Simulation summary

Within r²SCAN+rVV10, the reaction N-GaCl2* + NH3 → N-GaCl(NH2)* + HCl (co-reactant's ligand exchange; following N-H* + GaCl3 → N-GaCl2* + HCl; the grafted Ga is bonded to one N and one NH2 of the surface) on GaN(10-10), with one NH2 on each top Ga and one H on each top N (0.99 nm² cell) is found to have a slab HOMO energy vs. vacuum before reaction of -5.79 eV, a lowest unoccupied orbital energy of the unreacted slab on the vacuum scale of -3.22 eV, a highest occupied level of the slab relative to the vacuum level after the reaction and removal of any gaseous product of -5.32 eV and a slab ε_LUMO referenced to the vacuum level (after the step, any evolved gas removed) of -2.76 eV.
Within r²SCAN+rVV10, the etch step (*Ge)2(*GeH)Si(OH) + HF(g) → (*Ge)(*GeH)SiF(OH) + *GeH (HF breaking the Si-Ge back bond) on OH/H-terminated Si0.5Ge0.5(100) (OH on Si and H on Ge in each dimer, alternating sides of the row) (Si site with initial bond lengths Si-O 1.66 Å and Si-Ge 2.38, 2.39, 2.46 Å, breaking the 2.38 Å bond, 1.22 nm² cell) (remark: its k-points omit Γ, so the gap may be too wide; one random arrangement of the alloy) is found to have a slab HOMO energy vs. vacuum before the reaction step of -4.72 eV and a slab conduction band minimum (CBM) including surface states, relative to vacuum, before reaction of -3.23 eV.
The reaction GeCl3* + H* → GeCl2* + HCl(g) (elimination from an adsorbed fragment; the group's Cl leaves with the other site's H) at the two atoms of one dimer (Si-GeCl3 and Si-H) on Si(001) 2x1 (rest of the surface covered with H) (2.36 nm² surface cell) was studied in r²SCAN+rVV10 (remark: its k-points omit Γ, so the gap may be too wide; the path's product lies well above the lowest), where its highest occupied level of the slab relative to the vacuum level after the reaction and removal of any gaseous product equals -5.14 eV and its slab ε_LUMO referenced to the vacuum level (after the step, any evolved gas removed) equals -4.43 eV.
Within r²SCAN+rVV10, the reaction N-H* + Ta(NtBu)(NEt2)3 → N-Ta(NHtBu)(NEt2)3* (addition across a double bond) on β-Si3N4(0001) with 6.0 NH2 and 6.0 NH per nm² (1.50 nm² cell) is found to have a slab HOMO energy vs. vacuum before reaction of -4.24 eV, a lowest unoccupied orbital energy of the unreacted slab on the vacuum scale of -0.54 eV and a change in outward dipole moment per cell from the initial surface to the transition state of 0.58 e Å.
Within r²SCAN+rVV10, the reaction Ge-O-H* + LaCp3 → Ge-O-La(C5H5)2* + CpH (next cycle's ligand exchange; following O-H* + GeCl4 → O-GeCl3* + HCl and then O-GeCl3* + H2O → O-GeCl2(OH)* + HCl and then O-GeCl2(OH)* + H2O → O-GeCl(OH)2* + HCl and then O-GeCl(OH)2* + H2O → O-Ge(OH)3* + HCl; the grafted Ge is bonded to one O of the surface) on (101)-oriented alpha-cristobalite SiO2 with a silanol number of 4.9 OH/nm2 (all single silanols) (1.63 nm² surface cell) is found to have a highest occupied level of the slab relative to the vacuum level after the reaction and removal of any gaseous product of -5.45 eV, a slab ε_LUMO referenced to the vacuum level (after the step, any evolved gas removed) of -1.55 eV and a Δμz per cell (z outward, surface after the step minus surface before, any gaseous product removed) of 0.79 e Å.
The etch step (*Ge)(*GeF)2GeF + H2O(g) → (*Ge)(*GeF)GeF(OH) + *GeHF (H2O breaking the Ge-Ge chain bond) on Ge(110), with one F on each top Ge atom (1.36 nm² cell) was studied in r²SCAN+rVV10 (remark: its k-points omit Γ, so the gap may be too wide), where its slab HOMO energy vs. vacuum before the reaction step equals -7.59 eV and its slab conduction band minimum (CBM) including surface states, relative to vacuum, before reaction equals -5.52 eV.
Within r²SCAN+rVV10, the etch step SF4(g) → F (on 1 Ge) + SF3 (on 1 O) (SF4 breaking its S-F bond) on bare rutile GeO2(110) (1.07 nm² cell) (remark: sensitive to the slab's thickness) is found to have a slab HOMO energy vs. vacuum before the reaction step of -8.29 eV, a slab conduction band minimum (CBM) including surface states, relative to vacuum, before reaction of -6.03 eV and a change in outward dipole moment per cell from the initial surface to the adsorbed products of 0.31 e Å.
The etch step (*NH)(*O)SiF2 + HF(g) → (*NH)SiF3 + *OH (HF breaking the Si-O back bond, with a neighbouring group of the surface as the proton's relay; once the site has reacted with 1 HF) on amorphous Si2N2O surface bearing 1.7 NH2 groups, 3.4 OH groups and 3.4 NH groups per square nanometer (Si with initial-state bonds to F at 1.58 and 1.60 Å, to O at 1.62 Å and to N at 1.68 Å, 1.62 Å bond cleaving, in a 1.18 nm² cell) was studied in r²SCAN+rVV10 (remark: one patch of a glass that a learned potential made; one site of one small amorphous model; the surface is metastable, as it has a lower form), where its slab HOMO energy vs. vacuum before the reaction step equals -5.50 eV and its slab conduction band minimum (CBM) including surface states, relative to vacuum, before reaction equals -1.10 eV.
Within r²SCAN+rVV10, the etch step (*C)2(*CH)CH + HCl(g) → (*C)2CHCl + *CH2 (HCl breaking the C-C dimer bond) on C(100)-(2×1) diamond surface bearing two H per surface dimer, one on each atom (1.01 nm² supercell) (remark: its k-points omit Γ, so the gap may be too wide) is found to have a slab HOMO energy vs. vacuum before the reaction step of -4.66 eV and a slab conduction band minimum (CBM) including surface states, relative to vacuum, before reaction of -0.30 eV.
The reaction O-H* + InCp → O-In* + CpH (first ligand exchange) on hydroxylated α-Al2O3(0001) surface with 15.3 nm⁻² of bridging OH (1.37 nm² surface cell) was studied in r²SCAN+rVV10, where its slab HOMO energy vs. vacuum before reaction equals -5.57 eV, its lowest unoccupied orbital energy of the unreacted slab on the vacuum scale equals -0.60 eV, its change in outward dipole moment per cell from the initial surface to the transition state equals -0.54 e Å and its Hirshfeld (stockholder) charge of the reacting H atom in the transition structure equals 0.06 e.
Within r²SCAN+rVV10, the reaction O-H* + O-ZnMe* → (O)2Zn* + CH4 (later ligand exchange; following O-H* + ZnMe2 → O-ZnMe* + CH4; the grafted Zn is bonded to one O and one OH of the surface) on hydroxylated ZnO(0001) (wurtzite) with 5.6 μ-OH per nm² (1.08 nm² surface cell) (remark: the polar slab has an unscreened field) is found to have a slab HOMO energy vs. vacuum before reaction of -5.14 eV, a lowest unoccupied orbital energy of the unreacted slab on the vacuum scale of -3.60 eV and a change in outward dipole moment per cell from the initial surface to the transition state of 0.18 e Å.
Within r²SCAN+rVV10, the etch step *PH2 + *PH → *P + PH3(g) (PH3 forming from PH2 and a neighbouring PH; once the site has reacted with 3 HCl) on bare (110) surface of GaP (1.25 nm² supercell) (remark: its k-points omit Γ, so the gap may be too wide; the product's form varies between like surfaces) is found to have a highest occupied energy level of the slab relative to vacuum after the reaction step and removal of any gaseous product of -6.67 eV and a position of the slab's lowest empty electronic level after the step and loss of any gaseous product (vacuum level set to zero) of -4.92 eV.